Formula & Symmetry & Case & Method & Remark & Result \\
\hline
monoclinic zirconia & No. 14 & -2% [001] uniaxial strain & DFT-LDA & doubtful & m$_h$* (harmonic average over directions) 1.998 m0 \\
Co4 Ge1 Si3 & No. 4 & pressurized to 10 GPa & GFN1-xTB (tight binding) & - & average volume per atom 11.1 Å³/atom \\